Task: estimate the PBE result for LuOs$_2$ (space group #227).
Answer: density ρ 17.45 g/cm3, energy relative to competing phases 58 meV/atom, cohesive energy per atom 7.29 eV/atom and density of states at the Fermi level 1.14 per eV per atom

Task: estimate the PBE result for TiS2 (space group Pbcn).
Answer: density ρ 3.21 g/cm3, energy relative to competing phases 105 meV/atom and cohesive energy per atom 5.00 eV/atom
When TiS2 (C6, P-3m1) is measured, the density is 3.27 g/cm³. When TiS2 (P-3m1) is measured, the cohesive energy is 4.94 eV per atom (heats of formation).

Task: estimate the r2SCAN result for Fe$_3$O$_4$F (space group #15).
Answer: density ρ 4.90 g/cm3, energy relative to competing phases 54 meV/atom and cohesive energy per atom 5.07 eV/atom

Q: What does r2SCAN+rVV10 give for germane (GeH$_4$) (space group #139)?
A: The density ρ is 2.83 g/cm3, the energy relative to competing phases is 372 meV/atom and the cohesive energy per atom is 2.31 eV/atom.